First-principles data

rev-vdW-DF2 predicts that gaseous In(C4H10NO)(Me)2 (C4H10NO has SMILES CNCCC[O-]) (from the crystal with space group P21, 2 formula units per primitive cell, hypothetical packing copied from the Ga analogue) has a dipole moment of 4.51 D, a lowest harmonic vibrational frequency of 11 1/cm, a mean r(In–O) of 2.077 Å, a mean r(In–C) of 2.173 Å and a mean r(In–N) of 2.403 Å.
PBE0-D3(BJ) gives gaseous ZrCl(NH2)3 a dipole moment of 2.86 D, a HOMO energy level of -7.42 eV, a calculated E_gap (HOMO-LUMO) of 6.86 eV, a zero-point vibrational energy (ZPVE) of 196.8 kJ/mol, a standard absolute molar entropy, 298 K of 394 J/(mol K) and a wavenumber of the strongest IR-active mode in the harmonic approximation of 640 1/cm.
scalar-relativistic r2SCAN gives a free pair of neutral beryllium and sulfur atoms (lowest electronic state found, positive if the S end is positive) an electric dipole moment at an internuclear distance of 1.3 Å of -4.29 D, an electric dipole moment at an internuclear distance of 1.4 Å of -4.60 D and an electric dipole moment at an internuclear distance of 1.5 Å of -4.88 D.
ωB97X-D3(BJ) predicts that gaseous Rh(SiH3)2Cl(PF3)2 has a dipole moment of 2.75 D.
ωB97M-V without VV10//ωB97X-D3(BJ) predicts that gaseous FeH(CO)4 (name: tetracarbonylhydridoiron) has a dipole moment of 0.61 D.
ωB97M-V without VV10//ωB97X-D3(BJ) predicts that gaseous CaBr (name: calcium monobromide) has a dipole moment of 4.35 D.
PBE0-D3(BJ) gives gaseous Mo(CO)5(N2) a dipole moment of 1.50 D, a HOMO energy level of -7.02 eV, a calculated E_gap (HOMO-LUMO) of 4.97 eV, a zero-point vibrational energy (ZPVE) of 130.8 kJ/mol, a standard absolute molar entropy, 298 K of 489 J/(mol K) and a wavenumber of the strongest IR-active mode in the harmonic approximation of 2086 1/cm.
scalar-relativistic r2SCAN gives a free pair of neutral sulfur and manganese atoms (lowest electronic state found, positive if the Mn end is positive) an electric dipole moment at an internuclear distance of 1.1 Å of 0.53 D, an electric dipole moment at an internuclear distance of 1.2 Å of 1.10 D, an electric dipole moment at an internuclear distance of 1.3 Å of 1.54 D, an electric dipole moment at an internuclear distance of 1.4 Å of 2.01 D, an electric dipole moment at an internuclear distance of 1.5 Å of 2.52 D and an electric dipole moment at an internuclear distance of 1.6 Å of 3.06 D.